r2SCAN gives the (110) face of Li2SiO3 (lithium metasilicate) (space group No. 36) (14.0 Å film) a nearest-neighbor distance averaged over all atoms of 1.703 angstrom, a vertical distance between the film's topmost and bottommost nuclei of 13.90 angstrom and a shortest interatomic contact of 1.567 angstrom.
r2SCAN+D3(BJ) predicts that a neutral selenium-on-tellurium antisite (Se_{Te}) in PtSeTe (space group No. 156) (27-atom cell) has a mean outward NN displacement Δr around the defect of -0.011 angstrom and a largest host-atom relaxation distance of 0.044 angstrom.
revPBE+D3(BJ) predicts that the (110) rock-salt strontium sulphide surface (8.5 Å film) has a surface energy σ of 1.11 J m⁻².
HSE06@PBE gives a two-dimensional (2D) nanosheet of InTe (indium monotelluride) (space group No. 194) (1 layer) an electron affinity (EA) of 3.59 eV.
r2SCAN predicts that Cu substituting for Li in Li3NbS4 (space group P-43m) (1 in 12) has a lattice parameter along the a axis of 6.005 angstrom and an average distance from the dopant site to its 4 nearest neighbors of 2.351 angstrom.
PET-OMat-S (machine-learned potential) gives the (100) orthorhombic platinum silicide surface (space group No. 62) (5.6 Å film) a surface energy σ of 1.30 J m⁻².
AM05 gives SrPbNb2O6 (space group No. 225) a N(E) within ~0.4 eV of EF of 0.314 states/eV per atom.
PBE0@PBE gives a sheet of HfSSe (space group P3m1) (1 layer) an ionization potential (IP) of 6.55 eV.